Calculated properties

[LDA] In2GaTe2Se(100) surface in I4mm, thickness t = 4.2 Å: work function φ = 5.01 eV
[r2SCAN] La3Cu(100) surface in Imm2, thickness t = 7.2 Å: average DOS within approximately ±0.2 eV of the Fermi level = 1.096 states/eV per atom
[r2SCAN] RbCrSe2(11-20) surface in P-3m1, thickness t = 7.6 Å: conduction band minimum below the vacuum level = 3.04 eV
[r2SCAN] TaNb3C2N2(11-20) surface in P-6m2, thickness t = 7.5 Å: work function φ = 4.12 eV
[PBEsol] Fe4As4TeSe3 in P1: E_form = -0.40 eV per atom
[r2SCAN] Ti5Ge2Sb in I4/mcm: lattice parameter a = 6.708 Å, c = 12.01 Å
[HSE06] Li2TiN2 in P-3m1, (11-20) surface, 7.6 Å film: E_vac − E_VBM = 4.23 eV
[MACE-MPA-0 (machine-learned potential)] Mg4Zr3TiO12 in P-1: elastic Debye temperature θ_D = 634.5 K
[HSE06] NaPSe3(010) surface in C2/m, thickness t = 11.5 Å: average nearest-neighbor distance ⟨d_NN⟩ = 2.325 Å, geometric slab thickness excluding atomic radii = 11.41 Å, smallest interatomic separation = 2.109 Å
[PBEsol] LaAu5Ga2Sn in P4/mmm, Cu substituting for Ga, 1 in 8: substitution energy E_sub = 0.77 eV
[EV93] yttrium niobate (YNbO4) in P2/c, (010)-oriented surface, thickness t = 16.2 Å: conduction band minimum below the vacuum level = 3.33 eV
[SCAN] Re3MoO12 in Pmmm, Ta substituting for Re (site 1 of 2), 1 in 6: average DOS within approximately ±0.4 eV of the Fermi level = 0.163 states/eV per atom
[HSE06] CoI3 in C2/m, two-dimensional structure, 2-layer stack: E_vac − E_VBM = 6.03 eV
[r2SCAN+rVV10] Ti4V2C3N3 in P3m1: average DOS within approximately ±0.4 eV of the Fermi level = 0.424 states/eV per atom
[r2SCAN-L] Rb4ICl7 in Amm2 (remark: doubtful): CBM effective mass = 1.93 mₑ
[HSE06] CaMg5Cu2 in Immm: average DOS within approximately ±0.2 eV of the Fermi level = 0.398 states/eV per atom